compound & symmetry & case & theory & result \\
\hline
Ba2Si & Pnma & (010) surface, 7.9 Å film & HSEsol & CBM depth below vacuum 2.07 eV \\
TiBi & P4/nmm, no. 129 & - & r2SCAN+D3(BJ) & volume 23.9 Å3/atom \\
WMoSi2 & P4mm & (110) surface, 13.4 Å film & DFT-r2SCAN & density of states N(E) averaged over approximately EF ± 0.2 eV 0.419 states/eV per atom \\
BaMgPdAl & R3m, no. 160 & germanium on the aluminum site (Ge_Al), 1 of 8 replaced & PET-OMAD-S (machine-learned potential) & ΔE_sub -0.58 eV \\